According to r2SCAN meta-GGA, a P-for-O substitution (PO) in tetragonal barium titanate in P4mm, #99 (site 1b, first coordination shell 2 × Ti, average site–Ti distance 2.05 Å) (remark: the perfect host is probably unstable at 0 K) has a distance from the P atom to its nearest neighbour, O (charge +5) of 1.54 Å, a displacement of the P atom from the lattice site (charge +5) of 1.54 Å, a distance from the P atom to its nearest neighbour, O (charge +3) of 1.63 Å, a displacement of the P atom from the lattice site (charge +3) of 1.16 Å, a distance from the P atom to its nearest neighbour, Ti (charge -1) of 2.19 Å and a displacement of the P atom from the lattice site (charge -1) of 0.07 Å.